Task: estimate the DFT-r2SCAN result for orthorhombic WMo3Cr4 [Pmmm].
Answer: elastic constant (C44) 169 GPa, elastic constant (C55) 102 GPa and elastic constant (C66) 102 GPa

Q: What does r2SCAN+rVV10 give for orthorhombic CoSbSe3 [Pnma]?
A: The elastic constant (C11) is 64.4 GPa, the elastic constant (C12) is 37.3 GPa, the elastic constant (C13) is 32.4 GPa, the elastic constant (C22) is 142 GPa, the elastic constant (C23) is 26.8 GPa and the elastic constant (C33) is 73.3 GPa.

Task: estimate the DFT-r2SCAN result for cubic MgNiRuAl [F-43m].
Answer: elastic constant (C11) 262 GPa, elastic constant (C12) 106 GPa and elastic constant (C44) 108 GPa

Task: estimate the r2SCAN+rVV10 result for KPdPS4 [P42/mnm].
Answer: elastic constant (C11) 35.6 GPa, elastic constant (C12) 30.6 GPa, elastic constant (C13) 9.5 GPa, elastic constant (C33) 22.9 GPa, elastic constant (C44) 3.8 GPa and elastic constant (C66) 26.9 GPa